Simulation summary

| compound | system | method | remark | segregation energy from an interstitial site in bulk Si (negative if bound) (most stable site) [eV] |
|---|---|---|---|---|
| interstitial H at the Σ5 (210)[001] symmetric tilt grain boundary in diamond-cubic Si | q = 0, 1 solute atom per 0.99 nm² | DD-PBE0 | not checked against measurements | -0.38 |